{"formula": "monoclinic V2O3(SeO4)2", "sg": "C2/c", "case": "Mo on the vanadium site", "xc": "r2SCAN with HSE06 band edges", "E_CBM - E(1-/0) [eV]": 0.32}
{"formula": "triclinic TiTa2O6", "sg": "P-1", "xc": "r2SCAN meta-GGA", "DOS at the Fermi level (SOC included) [per eV per atom]": 0.17, "cohesion energy calculated with SO coupling [eV/atom]": 7.12}
{"formula": "orthorhombic BaTi4O9", "sg": "Pmmn", "case": "Nb on the Ti site, crystallographic site 4e at (0.25, 0.54, 0.69), synthesis conditions most favoring the defect", "xc": "r2SCAN with HSE06 band edges", "formation energy with the Fermi level at midgap [eV]": -1.26}
{"formula": "6H-perovskite Ba3ZrIr2O9", "xc": "r2SCAN meta-GGA", "zz component of the Ir electric-field-gradient tensor in its principal axis system [×10²¹ V/m²]": 42.0, "EFG asymmetry parameter η at the Ir site": 0.00, "abs(C_Q) for Ir [MHz]": 828, "highest pure quadrupole resonance frequency of iridium [MHz]": 414}
{"formula": "monolayer BiOCl on Ga(010)", "xc": "r2SCAN+rVV10 with HSE06 band edges", "remark": "this method failed a lab check: a barrier's change between two contacts, against spectra", "Schottky barrier Φ_n [eV]": -0.34}
{"formula": "monoclinic Ce(OH)2Cl", "sg": "P2_1/m", "xc": "r2SCAN+U shifted to the HSE06 gap", "threshold energy for direct absorption of 1 per micrometer [eV]": 4.39, "calculated blueshift of the absorption onset from the bandgap [eV]": 0.09, "threshold energy for direct absorption of 10 per micrometer [eV]": 7.32, "589 nm absorption coefficient due to k-conserving transitions [per μm]": 0.00, "limiting efficiency of a 0.5-micrometre-thick solar cell based on the direct absorption spectrum [%]": 0.0}
{"formula": "tetragonal Sc4FePd3", "sg": "P4/mmm", "xc": "r2SCAN + SOC", "orbital moment per Fe atom (M ∥ c) [Bohr magnetons]": 0.054, "m_orb(Fe) for M ∥ a [Bohr magnetons]": 0.058}
{"formula": "Pd14AuAl", "sg": "Amm2", "xc": "r2SCAN meta-GGA", "zz component of the Au electric-field-gradient tensor in its principal axis system [×10²¹ V/m²]": 9.72, "EFG asymmetry parameter η at the Au site": 0.18, "abs(C_Q) for Au [MHz]": 129, "highest pure quadrupole resonance frequency of gold [MHz]": 64.6}